Simulation summary

crystal	space group	system	theory	computed band gap [eV]
SrAs₂O₆	#162	pressurized to 2 GPa	GW (G0W0 from PBE)	6.29